DFT results

| formula | space group | system | theory | result |
|---|---|---|---|---|
| Ti2Ta2Pt4Al3Cu5 | Fmm2 | - | r2SCAN meta-GGA | E_form -0.44 eV per atom |
| Pb4SnSSe4 | I4/m | (100) face, film 9.5 angstroms in thickness | DFT (PBEsol) | electron affinity 3.79 eV |